DFT results

Q: What does RPBE give for a single Zn adatom at a close-packed step of Ta(110) (remark: the same calculation in r2SCAN+rVV10 missed its lab check on metal adatoms)?
A: The adatom binding energy at the foot of the step, relative to the free atom (negative if bound) is -1.477 eV.

Q: What does r2SCAN+rVV10 give for a single Ni adatom at a close-packed step of Au(100) (remark: this method missed its lab check on metal adatoms)?
A: The adatom binding energy at the foot of the step, relative to the free atom (negative if bound) is -3.849 eV.

Q: What does RPBE give for a single Bi adatom at a close-packed step of Ag(100) (remark: the same calculation in r2SCAN+rVV10 missed its lab check on metal adatoms)?
A: The adatom binding energy at the foot of the step, relative to the free atom (negative if bound) is -2.374 eV.

Q: What does RPBE give for a single Cu adatom at a close-packed step of Pt(100) (remark: the same calculation in r2SCAN+rVV10 missed its lab check on metal adatoms)?
A: The adatom binding energy at the foot of the step, relative to the free atom (negative if bound) is -3.319 eV.

Task: estimate the RPBE result for a single Ir adatom at a B-type step on Ir(111) with Co in every other edge site (remark: the same calculation in r2SCAN+rVV10 missed its lab check on metal adatoms; the adatom is metastable, as it's lower once it enters or rearranges the surface; the added element's arrangement is assumed).
Answer: adatom binding energy at the foot of the step, relative to the free atom (negative if bound) -5.562 eV

Q: What does RPBE give for an adsorbed Ni monomer at a type-B step (triangular microfacet) on Al(111) (remark: the same calculation in r2SCAN+rVV10 missed its lab check on metal adatoms; the adatom is metastable, as it's lower once it enters or rearranges the surface)?
A: The adatom binding energy at the foot of the step, relative to the free atom (negative if bound) is -4.560 eV.

Task: estimate the RPBE result for a single bismuth adatom at an A-type step, with its square microfacet, on Ni(111) (remark: the same calculation in r2SCAN+rVV10 missed its lab check on metal adatoms).
Answer: adatom binding energy at the foot of the step, relative to the free atom (negative if bound) -3.835 eV

Q: What does PBEsol give for a single Hf adatom at a close-packed step of Cu(100) (remark: the same calculation in r2SCAN+rVV10 missed its lab check on metal adatoms; the adatom is metastable, as it's lower once it enters or rearranges the surface)?
A: The adatom binding energy at the foot of the step, relative to the free atom (negative if bound) is -6.107 eV.